| Formula | Symmetry | Functional | Result | measured |
|---|---|---|---|---|
| β-USi2 | P6/mmm | DFT (PBE) | density 9.04 g/cm³; energy above competing phases 40 meV/atom; cohesive energy 5.46 eV/atom; states at Fermi level 1.74 per eV per atom | density = 9.25 g/cm³ (β, hexagonal, X-ray) |
| AcIrSi | I41md | DFT (r2SCAN) | density 10.68 g/cm³; cohesive energy 6.04 eV/atom; states at Fermi level 0.461 per eV per atom | - |